Mo [No. 229], Al_Mo + B_i defect complex, 108-site supercell, 2.21 Å apart, sharing 4 host neighbours, B beside 5 Mo by r2SCAN → shortest B-Mo interatomic distance 1.98 Å